First-principles data

1. 4-layer WS2 nanosheet with AbA–BcB–AbA–BcB interlayer registry, stacking read from the bottom up, capitals denote anions, electrostatically doped in a symmetric double-gate geometry, carrier temperature 300 K, ions clamped: LDA (remark: not checked against measurements) share of the carriers on layer 3 from the bottom with 1×10¹³ electrons per cm² 0.38, share of the carriers on layer 4 from the bottom with 1×10¹³ electrons per cm² 0.15, share of the carriers on layer 1 from the bottom with 3×10¹³ electrons per cm² 0.25, share of the carriers on layer 2 from the bottom with 3×10¹³ electrons per cm² 0.24, share of the carriers on layer 3 from the bottom with 3×10¹³ electrons per cm² 0.33, share of the carriers on layer 4 from the bottom with 3×10¹³ electrons per cm² 0.18
2. Nb (Im-3m), freestanding 1.16-nm-thick (100)-oriented thin film, 7 ML, T = 300 K, I ∥ [001]: r2SCAN (remark: not checked against measurements) ballistic conductance per width 17.3 G₀/nm, ballistic conductance per cross-sectional area 1.16 ×10¹⁵ S/m², ratio to the bulk's ballistic conductance per area 0.606, ratio to the bulk's conductivity (at the same constant relaxation time) 0.480
3. initially bare a-Al2O3 after replacement of 2.7 O/nm² with Cl (2 Cl per O replaced), surface unit cell of 1.11 nm²: r2SCAN+rVV10 (remark: a rebuilt layer, which a real surface needn't reach; one patch of a glass that a learned potential made) mean Bader charge before the modification (surface Al bonded to 1 Cl of the added atoms) 2.58 e, mean Bader charge after the modification (surface Al bonded to 1 Cl of the added atoms) 2.56 e, mean length of the intact back bonds to O before the modification (surface Al bonded to 1 Cl of the added atoms) 1.797 Å, mean length of the intact back bonds to O after the modification (surface Al bonded to 1 Cl of the added atoms) 1.806 Å
4. SiC (F-43m), cleavage on the (110) plane, cut between atomic planes 1.54 Å apart, with Si and C outermost on both sides: r2SCAN (remark: not checked against measurements) relaxed work of separation (both faces together, in the 1×1 cell) 6.40 J/m², rigid work of separation (both faces together, unrelaxed) 8.13 J/m², peak traction (in rigid separation) 57.9 GPa, opening at the peak traction 0.6 Å, rigid work of separation per broken bond 3.40 eV
5. amorphous Si3N4 with 4.3 NH2 and 4.3 NH per nm², carrying the product of Mo(C6H6)2 → Mo(C6H6)* + C6H6, reaction Mo(C6H6)* + H2 → MoH(C6H6·H)*, 1.16 nm² surface unit cell: optB88-vdW//r2SCAN+rVV10 (remark: not checked against measurements; its edge-sharing tetrahedra may be unusually reactive; its electronic state is in doubt; one patch of a glass that a learned potential made; the precursor's own reaction is doubtful; the slab has a lower form) reaction energy (from the separated reactants to the adsorbed products, with the surface annealed) 0.38 eV
6. bare Mo(110) versus amorphous Ta2O5 with 4.7 OH per nm², initial uptake of Mo(C6H6)2 with no inhibitor, precursor at 10 Pa: transition-state theory on optB88-vdW//r2SCAN+rVV10 (no better than guessing on published processes) (remark: r2SCAN+rVV10 missed its lab check on sticking probabilities; first steps on ideal surfaces, not a film's selectivity; one patch of a glass that a learned potential made; the limits are for a further step that takes 1 s or no time; the slab has a lower form; this approach missed its lab check on selectivity; uptake on Mo(110) may be too high; uptake on Ta2O5 may be too low) lower limit of log10 of the uptake rate on Mo(110) over that on Ta2O5 (150 °C) 0.0, lower limit of log10 of the uptake rate on Mo(110) over that on Ta2O5 (250 °C) 4.1, lower limit of log10 of the uptake rate on Mo(110) over that on Ta2O5 (350 °C) 4.2, upper limit of log10 of the uptake rate on Mo(110) over that on Ta2O5 (150 °C) 4.1, upper limit of log10 of the uptake rate on Mo(110) over that on Ta2O5 (250 °C) 6.4, upper limit of log10 of the uptake rate on Mo(110) over that on Ta2O5 (350 °C) 8.2
7. surface reaction C2H5* + O* ⟶ CH3CH* + OH* on the Cu(111) slab: rev-vdW-DF2 C-H distance in the transition state (breaking bond) 1.43 Å, H-O distance in the transition state (forming bond) 1.25 Å, magnitude of the transition state's imaginary frequency (rigid slab) 1575 cm-1, net Bader charge on the adsorbate in the transition state -1.09 e, zero-point correction to the forward barrier -0.16 eV
8. cyclo[C(CH2)CCCCHCH] adsorbed on Ru(10-15): rev-vdW-DF2 (remark: this method missed its lab check) formation energy (against CH4(g) and H2(g)) 6.47 eV